Computed values

| formula | symmetry | theory | average DOS within approximately ±0.4 eV of the Fermi level [states/eV per atom] |
|---|---|---|---|
| Mo3TiGe7Si | No. 6 | r2SCAN | 0.385 |